Formula, Symmetry, lab value, Method, Result
Zn3WN4, I-42m, -, r2SCAN meta-GGA, ordinary refractive index 2.538; refractive index for light polarized along the c axis 2.552
Y2Zr8O19, P-4m2, "Zr0.8Y0.2O1.9 (alloy, Fm-3m): refractive index = 1.93 (film, visible range, approximate, packing density about 0.90, transmittance and reflectance fit)", r2SCAN meta-GGA, ordinary refractive index 2.250; refractive index for light polarized along the c axis 2.169
MgCaSrAs2, "Cmc21, no. 36", -, r2SCAN meta-GGA, n (E ∥ a) 2.786; refractive index for light polarized along the b axis 2.771; refractive index for light polarized along the c axis 2.782
ordered In0.5Al0.5Sb, "R3m, no. 160", -, r2SCAN and r2SCAN+rVV10, ordinary refractive index 3.462; refractive index for light polarized along the c axis 3.474
SnAg2SrSeS3, "P1, no. 1", -, r2SCAN meta-GGA, refractive index with the optical electric field at polar angle 88° from the z-axis and azimuthal angle −131° from the x-axis 2.401; refractive index with the optical electric field at polar angle 55° from the z-axis and azimuthal angle 137° from the x-axis 2.635; refractive index with the optical electric field at polar angle 36° from the z-axis and azimuthal angle −38° from the x-axis 2.721
indium monotelluride, "R3m, no. 160", -, r2SCAN and r2SCAN+rVV10, ordinary refractive index 2.962; refractive index for light polarized along the c axis 2.853
B2AsP, "I-42d, no. 122", -, r2SCAN meta-GGA, ordinary refractive index 3.022; refractive index for light polarized along the c axis 3.017
Zn3Ba4F14, "P-62m, no. 189", -, r2SCAN meta-GGA, ordinary refractive index 1.553; refractive index for light polarized along the c axis 1.551
Al4BaSe7, "Pc, no. 7", -, r2SCAN and r2SCAN+rVV10, refractive index for light polarized along the b axis 2.291; refractive index with the optical electric field at polar angle 1° from the z-axis and azimuthal angle 180° from the x-axis 2.298; n (E ∥ a) 2.335
SnBa2OF6, "Cc, no. 9", -, r2SCAN meta-GGA, refractive index with the optical electric field at polar angle 56° from the z-axis and azimuthal angle 0° from the x-axis 1.568; refractive index for light polarized along the b axis 1.579; refractive index with the optical electric field at polar angle 34° from the z-axis and azimuthal angle 180° from the x-axis 1.613
Cu2CdGeS4, I-42m, -, r2SCAN meta-GGA, ordinary refractive index 2.817; refractive index for light polarized along the c axis 2.926
Zn2BO4H, "P21, no. 4", -, r2SCAN meta-GGA, refractive index with the optical electric field at polar angle 50° from the z-axis and azimuthal angle 180° from the x-axis 1.574; refractive index for light polarized along the b axis 1.682; refractive index with the optical electric field at polar angle 40° from the z-axis and azimuthal angle 0° from the x-axis 1.687
tetragonal perovskite lead titanate, -, "refractive index = 2.5637 (at 1152 nm, in the basal plane, 298 K), refractive index = 2.6594 (at 632.8 nm, along c, 298 K)", r2SCAN meta-GGA, ordinary refractive index 2.458; refractive index for light polarized along the c axis 2.394
GaAgTeSe, "I212121, no. 24", -, r2SCAN meta-GGA, n (E ∥ a) 2.973; refractive index for light polarized along the b axis 2.972; refractive index for light polarized along the c axis 2.965
Mg2HgZnSe4, I-42m, -, r2SCAN meta-GGA, ordinary refractive index 2.465; refractive index for light polarized along the c axis 2.375
tin diselenide, "I-42d, no. 122", "SnSe2 (P-3m1): refractive index = 3.26 (in the basal plane), refractive index = 2.88 (along c)", r2SCAN meta-GGA, ordinary refractive index 2.594; refractive index for light polarized along the c axis 2.731